- In2Se (indium(I) selenide) in Cmcm, (001)-oriented surface, thickness t = 15.0 Å: r²SCAN average DOS within approximately ±0.2 eV of the Fermi level 0.168 states/eV per atom
- Zn4Mg2S5Se in Cm, In(Zn) (site 2 of 4), 1/12 substitution: GGA-PBEsol (remark: doubtful: two programs disagree under PBEsol) total spin magnetic moment of the cell 0.243 μ_B